monoclinic Cs4AsH (C2/c, #15); r2SCAN+rVV10; energy separation between the two highest valence bands: 0.00 eV
orthorhombic CaAl2S4 (Pnma, #62); r2SCAN meta-GGA; energy separation between the two highest valence bands: 0.06 eV
monoclinic AgGeTaO5 (C2/c, #15); r2SCAN meta-GGA; energy separation between the two highest valence bands: 0.04 eV
orthorhombic NaAgZnF4 (Imma, #74); r2SCAN meta-GGA; energy separation between the two highest valence bands: 0.00 eV
C5H10 (P21/c); r2SCAN+rVV10; energy separation between the two highest valence bands: 0.00 eV
monoclinic Na2TlPaTe4 (P2/m, #10); r2SCAN+rVV10; energy separation between the two highest valence bands: 0.67 eV
trigonal ScInSnI6 (P312, #149); r2SCAN+rVV10; energy separation between the two highest valence bands: 0.76 eV
monoclinic KLaP2S6 (P2_1/c, #14); r2SCAN meta-GGA; energy separation between the two highest valence bands: 0.00 eV
Ag7AsS6 (P213); r2SCAN meta-GGA; energy separation between the two highest valence bands: 0.00 eV
KTl2ZnF5 (Immm); r2SCAN meta-GGA; energy separation between the two highest valence bands: 0.14 eV
C13H16ClN3O2S (P-1); r2SCAN+rVV10; energy separation between the two highest valence bands: 0.04 eV
monoclinic H2SeBr6 (C2/c, #15); r2SCAN+rVV10; energy separation between the two highest valence bands: 0.01 eV